[r²SCAN] Ni-site S at the coincidence interface of NiAl(110) on O-terminated α-quartz SiO₂(0001), substituting for Ni on the interface plane, one solute atom per 1.74 nm², matched at 15:8 surface cells, rotated by 30°, SiO2 strained by 2.9% and 0.8% (remark: not checked against measurements; an idealized interface, with no sites tried inside the SiO2; the partner has distorted; the solute relaxes over 1 Å off that site): segregation energy from a substitutional site in bulk NiAl (negative if bound) = -3.62 eV
[HSE06-D3(BJ)//r2SCAN+rVV10 with a CCSD(T) cluster correction] H-terminated 4H-SiC(000-1), reaction SiH2Cl2(g) + H* → SiH2Cl* + HCl(g) (exchange with a surface group; the two bonds swap partners) at a surface C atom, simulation cell of area 0.98 nm² (remark: not checked against measurements): adsorption energy before reaction (negative if bound) = -0.37 eV, reaction energy (from the separated reactants to the separated products) = 0.30 eV, reaction energy (from the separated reactants to the adsorbed products, before desorption) = 0.04 eV, desorption energy of the gaseous product = 0.27 eV
[r2SCAN+rVV10 on rev-vdW-DF2 geometries] bare Ru(0001) surface, ordered monolayer of the thiol C11H24OS (R-SH → RS* + ½ H2, R = 11-hydroxyundecyl) (remark: this kind of calculation missed its lab check): packing density with the lowest energy per molecule (out of 3.97, 4.54 and 5.29) = 3.97 molecules/nm²
[r²SCAN] amorphous form of InGaZnO₄, In atom (bonded to 5 O; to 6 O without the defect; 2.37 Å from the defect) at an O vacancy (charge +2; the missing O was bonded to 3 In and 1 Ga; nearest metals In at 2.2 Å, Ga at 2.4 Å, In at 2.4 Å, In at 2.6 Å and Ga at 3.4 Å) (remark: not checked against measurements; a learned potential made the glass; without the cell's charged background, about 0.2 eV higher per unit of positive charge; with the core hole its sign may differ): initial-state In 1s binding-energy shift (relative to its element's mean in the defect-free film) = 0.18 eV, initial-state In 1s binding-energy shift (relative to the same atom without the defect) = 0.41 eV
[scalar-relativistic MP2] boron–potassium neutral-atom pair in isolation, lowest state found, impact parameter b = 0, vs. Ecm (remark: not checked against measurements): distance of closest approach (at 1000 eV) = 0.2993 Å, distance of closest approach (at 3000 eV) = 0.1718 Å
[ωB97M-V/SMD//B3LYP-D4] rupture of the Si–N linkage upon OH⁻ attack on Si(NH₂)₂(OH)–NHSiH₃ (a molecular model of silicon nitride) in aqueous media, 1 M etchant, 3 more waters treated explicitly, associative channel (remark: this method missed its lab check; the change with temperature is unreliable; ωB97M-V's Si-N barriers are far below those from measured etch rates): Gibbs energy barrier at 80 °C (largest rise from the reactants or any minimum reached first) = 68.4 kJ/mol, log10 of the Eyring rate per bond in s⁻¹ (80 °C, 1 mol/L of etchant) = 2.8
[r2SCAN+rVV10] P42/nmc Hf₀.₅Zr₀.₅O₂ containing 12.5 cation% La, 6.25 cation% Ge and compensating vacancies on 3.12% of O sites, zero stress, one Hf₁₃Zr₁₃La₄Ge₂O₆₂ special quasirandom structure (SQS) (remark: the tetragonal cell is distorted, and is tetragonal only on average): volume per cation site = 34.49 Å³
[rev-vdW-DF2 on r2SCAN+rVV10 geometries] amorphous TiO₂ network, reaction Ti-O + HF → Ti-F + H-O of one molecule with one Ti-O bond, breaking one 1.78 Å bond, chosen for its low saddle-point energy, between an attacked Ti with 5 O ligands and a leaving O linking 2 Ti at an angle of 131° (remark: the same calculation in r2SCAN+rVV10 missed its lab check on reaction energies; a learned potential made the glass; other bonds change too; the search is unsure in glasses with a metal; the attacked bond doesn't fully break; the energy may include a settling of the glass): reaction energy (from the free gas and the empty glass, negative if favourable) = -0.57 eV
[LDA] w-Al₀.₇₅Sc₀.₂₅N:Ga with Ga at 16.7% of cation sites, (0001) film, -1% biaxial strain, one Al₂₈Sc₁₂Ga₈N₄₈ SQS (remark: not checked against measurements): longitudinal sound speed along c at open circuit = 8.81 km/s
[HSE06 on r2SCAN geometries] amorphous InGaO_x (In/Ga = 3/1), In atom (bonded to 6 O; 2.81 Å from the defect) at an O vacancy holding two H (charge 0; as two H on metals; the missing O was bonded to 1 In and 2 Ga; nearest metals Ga at 1.9 Å, Ga at 2.0 Å, In at 2.3 Å, In at 3.2 Å and Ga at 3.2 Å) (remark: such values missed their lab check, which had only other elements; a learned potential made the glass): quadrupole coupling C_Q of ¹¹⁵In = -324 MHz
[r²SCAN] wurtzite ZnO with Mg on 50% of the cation sites, (0001) film at 0% biaxial strain, one quasi-random Zn24Mg24O48 cell, uniform polarization reversal through the layered hexagonal structure: spontaneous polarization (half the charge switched along c) = 80.5 μC/cm²
[B2GP-PLYP-D3(BJ)//ωB97X-D3(BJ)] e + OsO₂F → F + OsO₂+ + 2e (dissociative ionization, gas phase) (remark: not checked against measurements): thermochemical threshold energy at 0 K = 14.82 eV
[CCSD(T)//ωB97X-D3(BJ)] gaseous TiF3, name: titanium trifluoride (remark: not checked against measurements; spin-contaminated): adiabatic electron affinity = 0.98 eV, anion vertical detachment energy = 1.20 eV
[CCSD(T)//ωB97X-D3(BJ)] Ir(CO) + H⁺ + 2e⁻ channel in the electron ionization of gas-phase IrH(CO) (remark: not checked against measurements; includes a large, rough spin-orbit shift): thermochemical threshold energy at 0 K = 16.41 eV
[r²SCAN] wurtzite GaN [P63mc], Au on Ga's site, charge -2 (remark: such values missed their lab check, which had only other elements): initial-state Ga 2p binding-energy shift from the perfect crystal (mean over 3 atoms 3.1 Å from the defect's centre) = -0.87 eV, initial-state Ga 2p binding-energy shift from the perfect crystal (mean over 6 atoms 3.2 Å from the defect's centre) = -0.94 eV, initial-state Ga 2p binding-energy shift from the perfect crystal (mean over 2 atoms 3.3 Å from the defect's centre) = -0.94 eV
[r2SCAN on r2SCAN+rVV10 geometries] bare Co(0001), surface Co atom (bonded to 9 Co, and to 2 Si of the adsorbate; 0.1 Å above the adsorbate-free surface's top heavy atom) beside reacted Si2H6 (split into H4Si2 (on Co) and 2 × H (on Co)), coverage 1.19 per nm² (remark: other products may be lower): Bader charge of Co (ground state) = -0.15 e, Bader charge of Co (with the core hole, counting its charge) = -0.19 e, local spin moment of Co (ground state) = 1.54 μB, local spin moment of Co (with the core hole) = 0.34 μB
[CCSD(T)//ωB97X-D3(BJ)] dissociative electron attachment to gas-phase TaH₂Cl₃ yielding TaHCl₃⁻ + H (remark: not checked against measurements): thermochemical threshold energy at 0 K = 0.93 eV
[r2SCAN+rVV10//rev-vdW-DF2] bond scission in Ta(HI)NI* to give TaNI* and HI* on the N-terminated ε-TaN(10-11) slab (remark: the same calculation in rev-vdW-DF2 missed its lab check): activation barrier from the adsorbed reactant = 0.50 eV
[B3LYP-D4/C-PCM] first transition state in the aqueous cleavage of the Ga-As bond of Ga(OH)2(H2O)-AsH2 (a cluster model of GaAs) by acid hydrolysis with H3O⁺, 1 further explicit water, etchant at 1 mol/L, hydrolysis; at this point: H transfer: Ga-As distance (bond to the leaving group) = 2.430 Å, magnitude of the imaginary frequency = 1060 cm-1
[LDA] flat-layered hexagonal phase of ZnO, with out-of-plane buckling not allowed, on a wurtzite-phase (0001) template at +3% epitaxial strain (remark: the same calculation in HSE06 missed its lab check): calculated band gap = 1.1 eV
[r²SCAN] beta-Ga2O3 [C2/m], P on Ga's site, tetrahedral Ga site, charge +2: distance from P to O (the 2 nearest O) = 1.54 Å, stretching force constant between P and O (the 2 nearest O) = 28.0 eV/Å², distance from P to O (the 3rd to 4th nearest O) = 1.56 Å, stretching force constant between P and O (the 3rd to 4th nearest O) = 25.2 eV/Å²
[r2SCAN+rVV10//rev-vdW-DF2] TiO [P-62m] (remark: not checked against measurements): harmonic enthalpy of formation at 298 K (from solid Ti and O2 gas at 1 bar) = -2.871 eV/atom
[LAK on r2SCAN geometries] amorphous InGaO_x (In/Ga = 1/1), O atom (bonded to 2 In and 2 Ga; 3.58 Å from the defect) at an O vacancy holding two H (charge +2; as one H on metal and a hydroxyl; the missing O was bonded to 1 In and 2 Ga; nearest metals In at 2.0 Å, Ga at 2.2 Å, Ga at 2.2 Å, Ga at 3.2 Å and In at 3.3 Å) (remark: such values missed their lab check; a learned potential made the glass; the structure isn't a minimum in HSE06): quadrupole coupling C_Q of ¹⁷O = 3.84 MHz
[DLPNO-CCSD(T)/CBS//B3LYP-D4 plus ωB97M-V/SMD solvation] the aqueous reaction HF + Ti(OH)3(OTiF3) → TiF4 + Ti(OH)4, undissociated molecules at 1 mol/L in pure water, no explicit solvent (remark: checked against only a few measurements; the continuum hydrates HF too weakly): Gibbs energy of reaction at 25 °C = 2.0 kJ/mol